Calculations on a vacuum-separated Hf0.5Zr0.5O2 (100) slab containing 8 cation planes and constructed from the tetragonal structure (space group P42/nmc) (indexed on a 3.6 × 3.6 × 5.2 Å cell, Hf and Zr in alternate planes, with 3 × (O added as a peroxide) on each face per 37 Å² cell) with r2SCAN+rVV10 (remark: not checked against measurements; it may have no barrier to the lower form; only metastable) yield a mean cation Bader charge in cation layer 1 (counted from the face with the higher vacuum level) of 2.62 e, a mean cation Bader charge in cation layer 2 (counted from the face with the higher vacuum level) of 2.68 e, a mean cation Bader charge in cation layer 3 (counted from the face with the higher vacuum level) of 2.68 e, a mean cation Bader charge in cation layer 4 (counted from the face with the higher vacuum level) of 2.68 e, a mean cation Bader charge in cation layer 5 (counted from the face with the higher vacuum level) of 2.69 e and a mean cation Bader charge in cation layer 6 (counted from the face with the higher vacuum level) of 2.69 e.